Calculated properties

Ga8PAs4Sb3 (space group R3m), neutral Sb vacancy (site 2 of 3), 48-atom cell by LDA → computed E_gap (HOMO-LUMO) 0.000 eV
HfZrPtS6 (space group P3m1), As_S (site 5 of 6), 1 in 24 by r2SCAN+rVV10 → computed E_gap (HOMO-LUMO) 0.132 eV
tantalum arsenide (space group I41md), Cd_Ta, 25% Cd by HSE06 → computed E_gap (HOMO-LUMO) 0.000 eV
HfSnS3Se (space group P-1), P_Se, 1 in 4 by vdW-DF2 → computed E_gap (HOMO-LUMO) 0.000 eV
GaAl5P6 (space group P-4m2), V_P^0 (site 2 of 3), 48-atom cell by HSE06 → computed E_gap (HOMO-LUMO) 0.000 eV, largest on-site spin moment 0.051 μB
ordered ZnS0.75Te0.25 (space group R3m), V_S^0 (site 1 of 3), 32-atom cell by r2SCAN+D4 → computed E_gap (HOMO-LUMO) 0.115 eV
ordered In0.75Ga0.25As0.625Sb0.375 (space group Cm), Sb_As^0 (site 5 of 5), 32-atom cell by r2SCAN+D4 → computed E_gap (HOMO-LUMO) 0.000 eV
KAgRuF6 (space group P312), neutral H interstitial, 27-atom cell by LC-ωPBE → computed E_gap (HOMO-LUMO) 5.732 eV, net magnetic moment of the simulation cell (spin only) 5 μB, largest on-site spin moment 1.423 μB
chalcopyrite zinc germanium phosphide (space group I-42d), Ir_Ge, 1 in 8 by HSE06 → computed E_gap (HOMO-LUMO) 0.000 eV
CaSb (space group P-62m), Ca_i^0, 36-atom cell by HSE06 → computed E_gap (HOMO-LUMO) 0.000 eV
Y5Sc3Sb8 (space group R-3m), Sc_Y^0 (site 2 of 3), 32-atom cell by MS-PBEl → computed E_gap (HOMO-LUMO) 0.000 eV
Mn2CoAl (space group F-43m), Au_Co, 1 in 8 by optB88-vdW (remark: doubtful: the moment doesn't fit the electron count, so bands are partly filled on this k-mesh) → computed E_gap (HOMO-LUMO) 0.000 eV
Mg2Zn6S2Te5I (space group P1), close pair by HISS → computed E_gap (HOMO-LUMO) 1.804 eV
PdSnSe3 (space group C2/m), Ga_Pd, 1 in 6 by HSE06 → computed E_gap (HOMO-LUMO) 0.487 eV, net magnetic moment of the simulation cell (spin only) 1 μB, largest on-site spin moment 0.220 μB
ScBiSe3 (space group R3m), Ti_Sc, 14.3% Ti by HSE06+D3(BJ) → computed E_gap (HOMO-LUMO) 1.643 eV, net magnetic moment of the simulation cell (spin only) 1 μB, largest on-site spin moment 0.897 μB
ordered Sn0.1875Ge0.6875Si0.125 (space group P3m1) by WC → computed E_gap (HOMO-LUMO) 0.000 eV
ordered In0.25Al0.75P0.25Sb0.75 (space group Pmm2), V_Sb^0 (site 2 of 3), 32-atom cell by PBEsol+D3 (remark: doubtful: the cell, or its vacuum, may be too small for this result) → computed E_gap (HOMO-LUMO) 0.000 eV
Ga6P4AsSb (space group P3m1), Te_P (site 4 of 4), 1 in 16 by r2SCAN → computed E_gap (HOMO-LUMO) 0.000 eV
mercury selenide (space group P42/mnm), Ga_Hg, 1 in 16 by LDA → computed E_gap (HOMO-LUMO) 0.000 eV
FeGaAl (space group I4mm), Fe_Ga^0, 27-atom cell by AM05 (remark: doubtful: the moment doesn't fit the electron count, so bands are partly filled on this k-mesh) → computed E_gap (HOMO-LUMO) 0.000 eV
copper(I) tetraiodomercurate(II) (space group P-42m), Hg_I^0, 28-atom cell by HSE06 → computed E_gap (HOMO-LUMO) 0.000 eV
HfZrTiS6, Cl_S (next to 2 Hf and 1 Zr) in a sheet, 3.33% Cl by HSE06 → computed E_gap (HOMO-LUMO) 1.145 eV, net magnetic moment of the simulation cell (spin only) 1 μB, largest on-site spin moment 0.725 μB
Sc2Ni (space group Fd-3m) by HSE06 → computed E_gap (HOMO-LUMO) 0.000 eV
Y3VO6 (space group R-3) by B1WC → computed E_gap (HOMO-LUMO) 2.334 eV, largest on-site spin moment 1.852 μB
Cs4Au2AsBi (space group Amm2), V_As^0, 32-atom cell by r2SCAN+D3(BJ) → computed E_gap (HOMO-LUMO) 0.000 eV
hexagonal WSi2 (space group P6222), Au substituting for W, 1 in 9 by r2SCAN → computed E_gap (HOMO-LUMO) 0.000 eV
HfTaS2Se2, vanadium at the hafnium position in a sheet, 1 in 6 by r2SCAN → computed E_gap (HOMO-LUMO) 0.174 eV
In3NP2 (space group Cm), As_N (site 2 of 2), 1 in 6 by r2SCAN → computed E_gap (HOMO-LUMO) 0.000 eV
Fe3Al2Si3 (space group P-1), Pd_Al (13-fold site), 1 in 8 by LDA → computed E_gap (HOMO-LUMO) 0.000 eV
laitakarite (Bi4Se3) (space group R-3m), Zr_Bi (6-fold site), 1 in 16 by HSE06+D3(BJ) → computed E_gap (HOMO-LUMO) 0.000 eV
M-gadolinium niobate, Ag_Nb, 1 in 4 by CAM-B3LYP → computed E_gap (HOMO-LUMO) 4.871 eV, net magnetic moment of the simulation cell (spin only) 28 μB, largest on-site spin moment 6.845 μB
Sn4PtS10 (space group P-3m1), Sb substituting for S (site 3 of 5), 1 in 30 by LDA (remark: doubtful: the moment doesn't fit the electron count, so bands are partly filled on this k-mesh) → computed E_gap (HOMO-LUMO) 0.000 eV